{"compound": "surface reaction O3_ads → O2_ads + O_ads on Rh(211) with 7.5 × 10¹⁴ cm⁻² of preadsorbed O", "system": "1.07 nm² of surface per periodic cell", "method": "RPBE//rev-vdW-DF2", "remark": "the layer rearranges into a higher form than its reference, and a lower one may exist; any barrier to entering the layer is left out; no saddle, as the path falls straight to the products", "Ea,app along the proposed path (gas-phase reactant as reference) [eV]": -0.87}
{"compound": "fragmentation of surface-bound Ni(CO)4 into Ni(CO)3 and CO adsorbates on Si-terminated NiSi2(111) after preadsorption of 7.8 × 10¹⁴ Cl atoms/cm²", "system": "1.15 nm² of surface per periodic cell", "method": "RPBE//rev-vdW-DF2", "remark": "no saddle was found on the path", "Ea,app along the proposed path (gas-phase reactant as reference) [eV]": 1.21, "shift in the gas-referenced energy maximum of the proposed path relative to the clean surface [eV]": 0.03}
{"compound": "surface reaction MoF5* → MoF4* + F* on silicon-terminated tetragonal MoSi2(112) precovered with 3.2 N(CH3)2/nm²", "system": "1.24 nm² of surface per periodic cell", "method": "RPBE//rev-vdW-DF2", "remark": "no saddle, as the path falls straight to the products; further bonds break past the saddle", "Ea,app along the proposed path (gas-phase reactant as reference) [eV]": -0.88}
{"compound": "reaction Al(Me-amd)I2* → Al(Me-amd)I* + I* on Al-terminated NiAl(100)", "system": "Me-amd: N,N'-dimethylacetamidinate", "method": "rev-vdW-DF2", "remark": "this method missed its lab check; close to its periodic image, so may depend on the cell's size; no saddle was found on the path", "Ea,app along the proposed path (gas-phase reactant as reference) [eV]": -3.50}
{"compound": "Al(C2H5)2I* → Al(C2H5)2* + I*, Al/Cu-terminated θ-CuAl2(101)", "method": "optB88-vdW//rev-vdW-DF2", "remark": "the same calculation in rev-vdW-DF2 missed its lab check; no saddle was found on the path; the top lies below the separated reactants or products", "Ea,app along the proposed path (gas-phase reactant as reference) [eV]": -1.73}
{"compound": "the reaction SiHF3* → SiF3* + H* on Ir(100)", "method": "rev-vdW-DF2", "remark": "this method missed its lab check; it probably has a faster way to split; no saddle was found on the path; a reactant or product has no intact minimum", "Ea,app along the proposed path (gas-phase reactant as reference) [eV]": -0.20}
{"compound": "Zn(C2H5)2* dissociation into Zn(C2H5)* and C2H5* on F-precovered Mo(110) (10.7 F/nm²)", "system": "1.12 nm² of surface per periodic cell", "method": "RPBE//rev-vdW-DF2", "remark": "the layer has a lower arrangement that the search missed; the layer rearranges into a higher form than its reference, and a lower one may exist; any barrier to entering the layer is left out; no saddle, as the path falls straight to the products", "Ea,app along the proposed path (gas-phase reactant as reference) [eV]": 0.31}
{"compound": "the reaction WCl6* → WCl5* + Cl* on Si-terminated tetragonal WSi2(112) precovered with 7.2 H per nm²", "system": "1.24 nm² cell", "method": "RPBE//rev-vdW-DF2", "remark": "the layer rearranges into a higher form than its reference, and a lower one may exist; any barrier to entering the layer is left out; no saddle, and the path may rise further; the top lies below the separated reactants or products", "Ea,app along the proposed path (gas-phase reactant as reference) [eV]": -0.76}
{"compound": "reaction Si2H6* → 2 SiH3* on Ni/Si-terminated NiSi(111) precovered with 1.9 (EtCp) per nm²", "system": "1.54 nm² of surface per periodic cell", "method": "rev-vdW-DF2", "remark": "this method missed its lab check on clean surfaces' barriers; the barrier may be far too high, as the top wasn't joined to the reactant; any barrier to entering the layer is left out; no saddle, as the path falls straight to the products", "Ea,app along the proposed path (gas-phase reactant as reference) [eV]": -0.01}
{"compound": "Si3H8* → SiH3SiH2SiH2* + H* on I-precovered, Si-terminated TaSi2(10-12) (6.5 I/nm²)", "system": "1.53 nm² of surface per periodic cell", "method": "r²SCAN+rVV10//rev-vdW-DF2", "remark": "the same calculation in rev-vdW-DF2 missed its lab check on clean surfaces' barriers; the surface itself rearranges; the search may have missed a lower arrangement of the layer; the barrier may be far too high, as the top wasn't joined to the reactant; no saddle, as the path falls straight to the products; further bonds break past the saddle", "Ea,app along the proposed path (gas-phase reactant as reference) [eV]": 1.43}
{"compound": "SiH2Cl2* → SiHCl2* + H* on I-precovered, Si-terminated NbSi2(10-12) (5.2 I/nm²)", "system": "1.53 nm² of surface per periodic cell", "method": "optB88-vdW//rev-vdW-DF2", "remark": "the same calculation in rev-vdW-DF2 missed its lab check on clean surfaces' barriers; the layer rearranges into a higher form than its reference, and a lower one may exist; the barrier may be far too high, as the top wasn't joined to the reactant; any barrier to entering the layer is left out; no saddle, as the path falls straight to the products", "Ea,app along the proposed path (gas-phase reactant as reference) [eV]": -0.12}
{"compound": "IrCl(CO)3(ads) → Ir(CO)3(ads) + Cl(ads) on Si-terminated IrSi(011), axes b < a < c, at an Si precoverage of 7.6 nm⁻²", "system": "1.57 nm² of surface per periodic cell", "method": "optB88-vdW//rev-vdW-DF2", "remark": "the same calculation in rev-vdW-DF2 missed its lab check on clean surfaces' barriers; no saddle, as the path falls straight to the products; the top lies below the separated reactants or products", "Ea,app along the proposed path (gas-phase reactant as reference) [eV]": -2.99}
{"compound": "AlCl3* → AlCl2* + Cl* on Ta-precovered, Al-terminated Al3Ta(110) (17.9 Ta/nm²)", "system": "1.4 nm² of surface per periodic cell", "method": "RPBE//rev-vdW-DF2", "remark": "no saddle, as the path falls straight to the products; a reactant or product has no intact minimum; further bonds break past the saddle", "Ea,app along the proposed path (gas-phase reactant as reference) [eV]": -3.40}